{"formula": "Hf3(CN2)F10", "sg": "C2/m", "xc": "r2SCANh, of the electrons alone, at long wavelengths", "index of refraction (n)": 1.516, "birefringence magnitude": 0.314}
{"formula": "Gd5Sc3O12", "sg": "P21/c", "xc": "HSE06, on the structure from r2SCAN, of the electrons alone, at long wavelengths", "index of refraction (n)": 2.043, "birefringence magnitude": 0.058}
{"formula": "CaFeF5", "sg": "C2/c", "xc": "HSE06, on the structure from r2SCAN+U, of the electrons alone, at long wavelengths", "index of refraction (n)": 1.476, "birefringence magnitude": 0.026}
{"formula": "stishovite (silicon dioxide)", "lab value": "refractive index 1.8 (stishovite), size of the birefringence 0.027 (stishovite, at 589 nm, uniaxial positive)", "xc": "HSE06, of the electrons alone, at long wavelengths", "index of refraction (n)": 1.798, "birefringence magnitude": 0.046}
{"formula": "Pb4Zr3TiO12 (PZT 75/25)", "sg": "R3m", "xc": "HSE06, of the electrons alone, at long wavelengths", "index of refraction (n)": 2.291, "birefringence magnitude": 0.078}
{"formula": "MnTiGeO5", "sg": "P-1", "xc": "HSE06, on the structure from r2SCAN+U, of the electrons alone, at long wavelengths", "index of refraction (n)": 2.040, "birefringence magnitude": 0.143}
{"formula": "MgCd3Si4P8", "sg": "Cc", "xc": "HSEsol, of the electrons alone, at long wavelengths", "index of refraction (n)": 2.941, "birefringence magnitude": 0.046}
{"formula": "SrGa4ThN6", "sg": "Cm", "xc": "PBEsol, of the electrons alone, at long wavelengths", "index of refraction (n)": 2.583, "birefringence magnitude": 0.058}
{"formula": "SrMn(CO3)2", "sg": "P63/m", "xc": "HSE06, on the structure from r2SCAN+U, of the electrons alone, at long wavelengths", "index of refraction (n)": 1.648, "birefringence magnitude": 0.169}
{"formula": "K3Y2ScS6", "sg": "C2/m", "xc": "r2SCAN, of the electrons alone, at long wavelengths", "index of refraction (n)": 2.153, "birefringence magnitude": 0.281}
{"formula": "Na2CuTiO4", "sg": "C2/m", "xc": "HSE06, on the structure from r2SCAN+U, of the electrons alone, at long wavelengths", "index of refraction (n)": 2.016, "birefringence magnitude": 0.464}
{"formula": "Gd2O3 (gadolinia)", "sg": "C2/m", "lab value": "Gd2O3 (Ia-3): refractive index 1.96", "xc": "HSE06, on the structure from r2SCAN, of the electrons alone, at long wavelengths", "index of refraction (n)": 2.015, "birefringence magnitude": 0.045}
{"formula": "Hf3TiO8", "sg": "P-43m", "xc": "PBEsol, of the electrons alone, at long wavelengths", "index of refraction (n)": 2.357, "birefringence magnitude": 0.000}
{"formula": "NaBO2 (sodium metaborate)", "sg": "R-3c", "lab value": "refractive index 1.461 (at 589 nm, least principal value)", "xc": "r2SCAN, of the electrons alone, at long wavelengths", "index of refraction (n)": 1.541, "birefringence magnitude": 0.109}
{"formula": "Ba2InUS6", "sg": "P21/c", "xc": "HSE06, on the structure from r2SCAN, of the electrons alone, at long wavelengths", "index of refraction (n)": 2.511, "birefringence magnitude": 0.022}
{"formula": "Zn2Si5O12", "sg": "P212121", "xc": "r2SCAN, of the electrons alone, at long wavelengths", "index of refraction (n)": 1.573, "birefringence magnitude": 0.016}
{"formula": "NaGdTi2O6", "sg": "Cmc21", "xc": "HSE06, on the structure from r2SCAN, of the electrons alone, at long wavelengths", "index of refraction (n)": 2.183, "birefringence magnitude": 0.096}
{"formula": "Rb4Mn3ZrO2F10", "sg": "P4/mmm", "xc": "PBEsol+U, of the electrons alone, at long wavelengths", "index of refraction (n)": 1.686, "birefringence magnitude": 0.110}
{"formula": "Er2W3O12", "sg": "Ia-3d", "xc": "PBE0, of the electrons alone, at long wavelengths", "index of refraction (n)": 1.637, "birefringence magnitude": 0.000}